Simulation summary

| Crystal | Symmetry | Method | Real part of the relative permittivity at 633 nm | Imaginary permittivity ε″ at 633 nm |
|---|---|---|---|---|
| HgH | Fddd | r²SCAN+rVV10 | 5.5 | 20 |